Computed values

| crystal | case | method | remark | passivation reaction energy (negative if exothermic) exchanging atoms with orthorhombic S8 (Fermi level at mid-gap of Si) [eV] | H<sub>2</sub>S-based passivation reaction energy with H<sub>2</sub> by-product (negative if exothermic), Fermi energy at mid-gap of silicon [eV] |
|---|---|---|---|---|---|
| Si dangling bond (backed by two O and one Si) with added S near the interface of SiO2 on Si(110) | 1.4 Å into the a-SiO<sub>2</sub> from interface 1 | r2SCAN | one site in one model; the site was built around H, so may be tight; a lower structure may be missing; the passivant also bonds to other atoms; not checked against measurements | -1.14 | -0.85 |